AlB5N3As3 [C2]
functional: GFN1-xTB (tight binding)
me*: 0.42 m0

MnMgCl2Br2 [C2/m]
functional: rVV10
remark: doubtful
me*: 1.66 m0

CuGaTi2O6 [R3], +1.6% uniaxial strain along [1-100]
functional: DFT-PBE
remark: doubtful
me*: 3.07 m0

ordered Na₀.₂₅Li₀.₇₅H₂N [No. 5], at 1.5 GPa
functional: DFT-PBEsol
me*: 0.52 m0

SiO₂ [No. 15]
functional: DFT-PBE
me*: 0.54 m0
expt.: SiO2 (amorphous): electron mass 0.5 m_e (film, tunnelling effective mass, thermally grown thin oxide, Fowler-Nordheim tunnelling)

WMoS3Se, sheet, +0.8% uniaxial strain in its plane, at right angles to a shortest lattice vector
functional: DFT-PBEsol
me*: 0.42 m0

Al₅BP₆ [No. 8]
functional: DFT-PBEsol
me*: 0.33 m0

SnSi4C5 [P3m1]
functional: DFT-PBE
me*: 0.33 m0

ordered MoS₁.₅Se₀.₅, two-dimensional crystal, uniaxial strain εxx = +0.75%, x ∥ shortest lattice vector
functional: DFT-PBEsol
me*: 0.49 m0

MgSiAs₂O₈ [No. 38]
functional: TPSS
me*: 0.40 m0

elpasolite Cs₂AgBiCl₆, biaxial ε∥ = -3.6%, (111) plane
functional: DFT (LDA)
me*: 0.37 m0

CaCd₂P₂ [No. 164], at 3 GPa
functional: DFT-PBE
me*: 0.12 m0

ordered ZrS₁.₅Se₀.₅ [No. 156], constrained to the Sn₂S₃Se lattice
functional: optB88-vdW
me*: 0.74 m0

SrMg₂Bi₂ [No. 164]
functional: DFT-PBEsol
me*: 0.03 m0

P2Se5 [Fdd2], +1.2% biaxial strain in the (100) plane
functional: DFT-PBEsol
me*: 0.52 m0

ordered GaP₀.₄As₀.₄Sb₀.₂ [No. 119]
functional: DFT-PBEsol
me*: 0.05 m0